Computed values

PbReO4Cl (Pmn21)
functional: DFT-r2SCAN
hole mass (along b): 1.6 m_e
hole mass (along a): 4.8 m_e
hole mass (along c): 10 m_e